Calculated properties

| compound | space group | system | theory | remark | result |
|---|---|---|---|---|---|
| the gas-phase ion-pair formation e⁻ + SiH3F → SiH2F⁺ + H⁻ + e⁻ | - | - | CCSD(T)//ωB97X-D3(BJ) | not checked against measurements | thermodynamic threshold energy at 0 K 11.33 eV |
| zinc-blende SiGe | F-43m | vacancy of Ge next to a vacancy of Si, an ordered alloy, charge +1, spin 1/2, about Cs symmetry, nucleus: Si with 4 Ge at 2.40 Å, 11.74 Å from the atom with the most spin | DD-PBE0 on HSE06 geometries | rough, as it's sensitive to the k-mesh; the isotropic part lacks core polarization | isotropic hyperfine constant a(²⁹Si) -11.0 MHz; axial spin-dipolar term b of the ²⁹Si A-tensor (A∥ = a<sub>iso</sub> + 2b) -0.82 MHz |
| aqueous TaO(OH)2-OTaO(OH)2 | - | before any attack on the bond shown by the dash | ωB97M-V/SMD//B3LYP-D4 | - | Wiberg bond order (WBO) of the tantalum–oxygen bond to the leaving group 0.86; intrinsic atomic orbital (IAO) charge on the Ta center 2.02 e; IAO atomic charge on the departing O atom -0.82 e; HOMO level -11.182 eV; LUMO energy (may be a diffuse state) 0.544 eV |
| scission of AlI<sub>2</sub>* into AlI* and I* on γ-TiAl(110) terminated by Al | - | - | harmonic transition-state theory on r2SCAN+rVV10//rev-vdW-DF2 | the same calculation in rev-vdW-DF2 missed its lab check on barriers; the slab's lower magnetic state isn't used | log10(k<sub>f</sub>/s⁻¹) at 200 °C 9.7; log10(k<sub>f</sub>/s⁻¹) at 300 °C 10.2; log10(k<sub>f</sub>/s⁻¹) at 400 °C 10.5; log10 of the site-normalized backward rate constant in s⁻¹ at unit coverages, 300 °C 11.7 |
| RuFCl<sub>2</sub> → RuFCl + Cl (gas phase) | - | - | r2SCAN-D4//ωB97X-D3(BJ) | not checked against measurements | bond dissociation energy at 0 K 2.80 eV |
| Ta_Ni defect 0.7 Å beneath the Si-terminated (111) surface of NiSi<sub>2</sub> | - | - | r2SCAN+rVV10 on rescaled rev-vdW-DF2 geometries | the same calculation in rev-vdW-DF2 missed its lab check on pure metals | reaction energy for substituting Ta for Ni, consuming solid Ta and forming ferromagnetic solid Ni 1.94 eV |
| gas-phase dissociative ionization e⁻ + n-C3F7 → C3F6⁺ + F + 2 e⁻ | - | parent molecule: heptafluoropropyl radical | PBE0-D3(BJ)//ωB97X-D3(BJ) | not checked against measurements | thermodynamic threshold energy at 0 K 12.77 eV |
| CH<sub>3</sub>CHCH<sub>2</sub> adsorbate on the silicon-terminated (112) face of tetragonal-phase WSi<sub>2</sub> | - | - | RPBE//rev-vdW-DF2 | the same calculation in rev-vdW-DF2 missed its lab check | adsorption energy E<sub>ads</sub> (negative = bound) -0.58 eV; formation energy ΔE<sub>f</sub> with respect to gaseous CH<sub>4</sub> and H<sub>2</sub> 2.46 eV |
| a free-standing (110) film of 6 cation layers cut from rutile (P42/mnm) TiO2 | - | bare | HSE06 on r2SCAN+rVV10 geometries | this method missed its lab check; the k-mesh can miss a band edge | average bulk-referenced IP of the two surfaces 8.21 eV |
| atomic F adsorbed on Si-terminated MnP-type RhSi(011) (axes b < a < c) | - | - | detailed balance with unit sticking on r2SCAN+rVV10//rev-vdW-DF2 | the same calculation in rev-vdW-DF2 missed its lab check on binding energies | desorption rate constant at 200 °C, log10(k/s⁻¹) -42.5; desorption rate constant at 300 °C, log10(k/s⁻¹) -32.6; desorption rate constant at 400 °C, log10(k/s⁻¹) -25.6 |
| rhombohedral BaTiO<sub>3</sub> | - | Cr<sub>Ba</sub> center | hybrid DFT (HSE06) | less sure for a partly filled d or f shell; the host's gap is unsure; this method missed its lab check | trap level E<sub>t</sub> − E<sub>v</sub> (3+/+) 1.46 eV; trap depth E<sub>c</sub> − E<sub>t</sub> (3+/+) 2.83 eV; trap level E<sub>t</sub> − E<sub>v</sub> (+/0) 2.71 eV; trap depth E<sub>c</sub> − E<sub>t</sub> (+/0) 1.58 eV |
| the gas-phase ion-pair formation e⁻ + PtO(OH)2 → PtO(OH)⁺ + OH⁻ + e⁻ | - | - | PBE0-D3(BJ)//ωB97X-D3(BJ) | not checked against measurements | thermodynamic threshold energy at 0 K 10.52 eV |
| beta-Si3N4 | P63/m | B on Si's site next to a vacancy of N, charge +1, spin 1/2, on the N site with 3 Si at a mean 1.73 Å, about Cs symmetry, nucleus: N with 3 Si at 1.70 to 1.75 Å, 1.7 Å from the atom with the most spin, mean of 2 alike | PBEsol on HSE06 geometries | this charge is never the stable one | isotropic part of the nitrogen-14 hyperfine tensor 6.03 MHz; nitrogen-14 anisotropic hyperfine parameter (A∥ − a)/2 1.91 MHz; ¹⁴N nuclear quadrupole coupling constant -2.12 MHz; spin density integrated over the atom's Voronoi cell 0.037 electrons |
| amorphous SiO<sub>2</sub> with a surface Si-CH<sub>3</sub> density of 4.1 nm⁻² | - | O atom (bonded to O and Si of the surface) of adsorbed atomic O, coverage = 0.69/nm2 | r2SCAN on r2SCAN+rVV10 geometries | one small patch, and a learned potential made the glass; at best metastable, as a reacted form is lower; a bond of the surface opens; less sure, as electrons probably drifted into a level that the hole pulls down | final-state Bader charge of O, including the core-hole charge -0.46 e; Bader electrons gained by the adsorbate upon core-hole creation (overestimates the charge transfer) 0.63 |
| gaseous SbHCl2⁻ | - | doublet, anion of: dichlorohydridoantimony | ωB97X-D3(BJ) | - | Sb–H distance 1.699 Å; Sb–Cl distance (center to ligand) 2.603 Å; Cl-Sb-Cl bond angle 169 deg; smallest Cl–Sb–H bond angle 84 deg; widest angle at antimony between Sb–Cl and Sb–H bonds 85 deg |
| clean W(110) | - | trimethylaluminium adsorbed on a full inhibitor layer of aniline (bound by aniline → C6H6N* + ½ H2; 2.0 per nm²), supercell area of 1.48 nm² | transition-state theory on optB88-vdW//r2SCAN+rVV10 | not checked against measurements; with estimated vibrations | Arrhenius activation energy for molecular desorption (250 °C) 1.13 eV; log10 k<sub>des</sub> (k<sub>des</sub> in s⁻¹) for desorption of the intact molecule at 150 °C 5.8; log10 k<sub>des</sub> (k<sub>des</sub> in s⁻¹) for desorption of the intact molecule at 250 °C 8.4; log10 k<sub>des</sub> (k<sub>des</sub> in s⁻¹) for desorption of the intact molecule at 350 °C 10.1 |